First-principles data

Q: What does hybrid DFT (HSE06) give for Ba2Au4ZnGaIn2 (space group C222) (remark: without LO-TO splitting)?
A: The highest Γ-point phonon frequency is 148 cm^-1.

Task: estimate the DFT (PBEsol) result for Al3C (space group R-3m, rhombohedral).
Answer: V/N 13.4 Å³ per atom